## slab of Al0.25Ga0.75N with SiO2-covered polar faces, Al atom (bonded to 4 N at 1.89 to 1.92 Å; 5.9 Å into the Al0.25Ga0.75N from the interface at the metal face (0001) of Al0.25Ga0.75N) in a stack
PBEsol ΔSCF on HSE06 geometries results
remark: atoms' shifts narrowly missed their lab check; one small model of the interface; the frozen core made Al's shifts 12% off in test molecules
Al 2p CLS vs. mean BE inside Al0.25Ga0.75N: 0.01 eV
aluminum 2p binding energy shift excluding final-state effects, measured from the average line inside the Al0.25Ga0.75N: 0.01 eV
Al 2p final-state shift vs. the mean BE inside the Al0.25Ga0.75N layer: 0.00 eV

## glassy SiO_x at x = 1.75 (Si40O70 structural model), one H2 molecule, at one cell's lowest site, centred 3.08 Å from the nearest atom of the undisturbed glass, closest contact H to O 2.73 Å
r²SCAN+rVV10 results
remark: not checked against measurements; the glass is a bond-switching model
incorporation energy E_inc (free-gas reference, negative means bound): -0.13 eV
zero-point energy (ZPE) contribution to the energy of solution: 0.05 eV

## OH-passivated 4H-SiC(0001) (one Si–OH bond per topmost Si), RuO4 adsorbed, 0.98 nm² cell
HSE06-D3(BJ)//r²SCAN+rVV10 results
remark: not checked against measurements; an electron probably moves on adsorption; on the hexagonally stacked one of this polytype's two terraces
adsorption energy of the intact molecule, negative when bound: -0.40 eV

## hydroxylated monoclinic HfO2(-111) surface (2.3 terminal OH/nm², 2.3 bridging OH/nm²), O atom (bonded to H and S; donating an H bond to O) of intact adsorbed MeSO3H, coverage 0.76 per nm²
r²SCAN on r²SCAN+rVV10 geometries results
remark: at best metastable, as a reacted form is lower
ground-state Bader charge of O: -1.30 e
final-state Bader charge of O, including the core-hole charge: -0.80 e
gain in QTAIM electron population of the adsorbate due to the core hole (exaggerates the charge transfer): 0.17

## the gas-phase reaction BBr3(NH3) → BBr3 + NH3
a collision-limit estimate on CCSD(T)//PBE0-D3(BJ) results
remark: not checked against measurements
upper-bound log10 k(p→∞) at 200 °C, with k in s⁻¹: 5.6
upper-bound log10 k(p→∞) at 300 °C, with k in s⁻¹: 7.7
upper-bound log10 k(p→∞) at 400 °C, with k in s⁻¹: 9.2

## GaN (P63mc) with Ge on 6.25% of the Ga sites (2.7×10²¹ cm⁻³), periodic array of neutral dopants, at the undoped r2SCAN lattice, no spin-orbit coupling
HSE06 on r²SCAN geometries results
remark: this method missed its lab check
optical band gap widening of the undoped host with the same number of electrons in the rigid-band model: 2.235 eV
optical effective mass m*_opt from rigidly filling the undoped host's conduction band with as many electrons: 0.613 m_0
unscreened Drude plasma frequency of the pure host with equivalent rigid-band electron doping: 2.49 eV

## benzene adsorbed on Si0.5Ge0.5(100)-(2×1), with one H on each dimer atom, coverage 0.82 per nm², intact
r²SCAN+rVV10 results
remark: one random arrangement of the alloy
deformation energy of the surface: 0.00 eV
adsorbate preparation energy: 0.00 eV
adsorbate-slab interaction energy, excluding deformation energies: -0.28 eV
ΔEc,nl on adsorption (nonlocal dispersion term): -0.21 eV

## Si(111), with one F on each top Si atom, etch step (*Si)3Si• + CH3F(g) → (*Si)3SiF + CH3(g) (the dangling bond taking F from CH3F), 1.15 nm² cell
rev-vdW-DF2//r²SCAN+rVV10 results
remark: not checked against measurements
E_ads of the reactant prior to reaction (more negative = stronger binding): -0.26 eV
reaction energy from the separated reactants to the separated products: -0.70 eV
E(adsorbed products) − E(separated reactants): -0.82 eV
desorption energy (E_des) of the gas-phase product: 0.12 eV

## decomposition of adsorbed SiHN(CH3)2 to adsorbed N(CH3)2 and adsorbed SiH on Ni/Si-terminated NiSi(111)
harmonic transition-state theory on r²SCAN+rVV10//rev-vdW-DF2 results
remark: the same calculation in rev-vdW-DF2 missed its lab check on barriers
log₁₀ of the forward rate constant kf (s⁻¹) at 200 °C: 11.6
log₁₀ of the forward rate constant kf (s⁻¹) at 300 °C: 12.0
log₁₀ of the forward rate constant kf (s⁻¹) at 400 °C: 12.2
log10 of the reverse rate coefficient in s⁻¹ per surface site at 300 °C, for unit coverages of the reacting species: 6.3

## CH3NC(CH3)NCH2 adsorbed on the Al/Co-terminated CoAl(110) surface
detailed balance with unit sticking on r²SCAN+rVV10//rev-vdW-DF2 results
remark: the same calculation in rev-vdW-DF2 missed its lab check on binding energies; the slab's lower magnetic state isn't used
log10(k_des/s⁻¹) at 200 °C: -14.8
log10(k_des/s⁻¹) at 300 °C: -8.6
log10(k_des/s⁻¹) at 400 °C: -4.3

## H2S(ads) on clean Ni(111), coverage 1.20 per nm², intact
r²SCAN+rVV10 results
remark: at best metastable, as a reacted form is lower in r2SCAN+rVV10
net Bader charge of the adsorbate: -0.04 e
work function change upon adsorption: -0.90 eV
unsigned net spin moment of the adsorbate by Hirshfeld population analysis: 0.03 μ_B

## CF2 on clean β-Ga2O3(010), coverage 0.73 per nm², reacted: split into CF (on Ga and O) and F (on Ga), 1 C-F bond opened
RPBE-D3//r²SCAN+rVV10 results
remark: not checked against measurements; the surface is metastable, as it has a lower form; other products may be lower
reactive adsorption energy from the gas (negative if exothermic): -3.85 eV

## V [Im-3m], coherent twin boundary on (112), after sliding sideways from the ideal structure
PBEsol on r²SCAN geometries results
remark: not checked against measurements
fault energy per unit area: 254 mJ/m²

## TiN(111)/a-HfO2/TiN(111) stack with 5.2 excess O nm⁻² and an interstitial H, 0.9 Å from the electrode's outer plane at interface 1, 8.6×10¹³ per cm²
r²SCAN results
remark: one site in one model
Bader electrons gained by the electrode from the defect: -0.26
H–Ti bond length, the shortest bond of the H atom: 1.91 Å
Bader charge on H: -0.67 e

## tetragonal BaO3Ti, potassium atom occupying a barium lattice site
r²SCAN results
remark: the perfect host is probably unstable at 0 K; this charge state isn't settled
Bader charge of the K atom in charge state +1: 0.84 e

## H-terminated Ge(110) (apart from the reaction site), band of the antisymmetric Si-H stretch of SiH3 bonded to Ge (2 modes per cell) at the reacting site after the step SiH4(g) → SiH3* + H* (at two bonded surface atoms (bare Ge and bare Ge)), 1.4 nm² cell
r²SCAN+rVV10 results
remark: the product may have lower forms
harmonic vibrational frequency of the band's lowest mode: 2210 1/cm
harmonic wave number of the uppermost mode in the band: 2233 1/cm

## third transition state in the aqueous oxidation of the Si-Si bond of SiF3-SiH3 (a cluster model of silicon) by HO2⁻, 3 further explicit waters, etchant at 1 mol/L, multistep oxidation; at this point: Si-O forms and 3 H transfers
B3LYP-D4/C-PCM results
Si–Si(leaving group) distance: 2.402 Å
imaginary frequency magnitude: 630 1/cm
forming Si–O bond distance: 1.884 Å
∠(incoming group···central atom–leaving group): 86 deg

## gas-phase oxidative addition Ru(chd)(CO)2 + HCl → RuH(chd)Cl(CO)2, chd: 1,3-cyclohexadiene
r²SCAN-D4//ωB97X-D3(BJ) results
remark: the same calculation in ωB97M-V missed its lab check on transition metals' reaction enthalpies; the path may end in a higher isomer of the product
reaction enthalpy ΔHr (298 K): -99.8 kJ mol⁻¹

## a-Si3N4 with an areal density of 4.3 per nm² for NH2 and 4.3 per nm² for NH, reaction [C5H7O2]* + Ru(tmm)(CO)3 → [C5H7O2]Ru(tmm)(CO)2* + CO (Ru(tmm)(CO)3 = tricarbonyl(trimethylenemethane)ruthenium) at a full inhibitor layer of acetylacetone (enol) (bound by Hacac + NH2* → C5H7O2* + NH3; 3.4 per nm²), 1.16 nm² cell
ωB97M-V//r²SCAN+rVV10 results
remark: not checked against measurements; its edge-sharing tetrahedra may be unusually reactive; one patch of a glass that a learned potential made; the slab has a lower form
ΔE, separated reactants → adsorbed products: 0.49 eV
reaction energy from the separated reactants to the separated products: 0.65 eV

## clean molybdenum (110) surface, (diisopropylamino)silane adsorbed on a full inhibitor layer of aniline (bound by aniline → C6H6N* + ½ H2; 2.6 per nm²), 1.54 nm² cell
transition-state theory on r²SCAN+rVV10 results
remark: not checked against measurements; with estimated vibrations
Arrhenius activation energy of molecular desorption at 250 °C: 0.48 eV
log₁₀ of the Arrhenius prefactor for desorption of the intact molecule, in s⁻¹, at 250 °C: 17.7
log10 of the molecular desorption rate constant in s⁻¹ at 150 °C: 11.9
log10 of the molecular desorption rate constant in s⁻¹ at 250 °C: 13.0

## cyclo[CH2CH2CH2CH2CH] on the (111) face of C54 TiSi2, Si-terminated
rev-vdW-DF2 results
remark: this method missed its lab check
formation energy with CH4(g) and H2(g) as reference states: 3.38 eV

## CCCC* → 2 C2* on Ru(0001)
harmonic transition-state theory on optB88-vdW//rev-vdW-DF2 results
remark: the same calculation in rev-vdW-DF2 missed its lab check on barriers; the barrier may be too low, as DFT didn't follow the whole path
log₁₀ of the forward rate constant kf (s⁻¹) at 200 °C: -0.7
log₁₀ of the forward rate constant kf (s⁻¹) at 300 °C: 1.6
log₁₀ of the forward rate constant kf (s⁻¹) at 400 °C: 3.3
log10 of the reverse rate coefficient in s⁻¹ per surface site at 300 °C, for unit coverages of the reacting species: 0.4

## amorphous SiO2 with 4.1×10¹⁴ OH/cm², reaction O-H* + Si2H6 → O-SiH2(SiH3)* + H2, 1.45 nm² cell, gas at 10 Pa
transition-state theory on r²SCAN+rVV10 results
remark: this method missed its lab check on sticking probabilities; one patch of a glass that a learned potential made; the slab has a lower form
Arrhenius Ea of the reaction from the adsorbed state at 250 °C: 1.38 eV
log10 of the pre-exponential factor for the reaction from the adsorbed state in s⁻¹ at 250 °C: 10.7
base-10 logarithm of the unimolecular rate constant from the adsorbed state in s⁻¹ at 250 °C: -2.6
common logarithm of the rate coefficient for the reverse process (per second) at 250 °C: -10.5
log10 of the probability of reaction per gas-surface collision at 250 °C: -14.2

## D022 Ga3Hf, r2SCAN structure
LAK results
average Fermi velocity: 9.76 ×10⁵ m/s